First-principles data

Compound; Space group; Case; Method; Remark; Transition level above valence band (+4/+3) [eV]; Transition level below conduction band (+4/+3) [eV]
β-Ga2O3; C2/m; C on O's site, on the O site with 3 Ga neighbours at a mean 1.91 Å, net spin 0 μB at charge +4 and 1 μB at charge +3, in a metastable form at charge +4; r2SCAN; "it has rearranged away from the named sites; one charge is never the lowest (negative U); an unsure charge correction; this method missed its lab check"; 1.27; 1.76